At the PBEsol level, CaGeSe2O8 (space group R-3m) (on the lattice of CaGeS2O8) shows a hole mass (harmonic mean over directions) of 1.563 m_e. According to r²SCAN, Ag2KPSe4 (space group No. 23) (at the lattice parameters of KAu2PSe4) has a hole mass (harmonic mean over directions) of 0.471 m_e. According to PBEsol+SOC, K2NiF4-type ZrBa2O4 has a hole mass (harmonic mean over directions) of 1.525 m_e. According to r²SCAN, Cs2LiCoI6 (space group P-3m1) has a hole mass (harmonic mean over directions) of 1.023 m_e.